Calculated properties

1. wurtzite GaN with 50% Sc on the cation sublattice, (0001) thin film under -3% biaxial strain, one quasirandom Ga24Sc24N48 supercell: r2SCAN+rVV10 volume per cation 24.83 Å^3, c/a lattice parameter ratio 1.623, ū (cell-averaged internal parameter) 0.3805, mean in-plane stress (tensile positive) -7.0 GPa
2. ZrO2:Dy (Pca2₁, 6.25% cation-site substitution, 1.56% of O sites vacant for charge balance), stress-free cell, one SQS of composition Zr30Dy2O63, uniform +P to -P reversal, polar ↔ spacer layers: r2SCAN+rVV10 (remark: 4f levels left out) transition-state volume per cation 34.29 Å^3, theoretical energy gap (at the transition state) 4.00 eV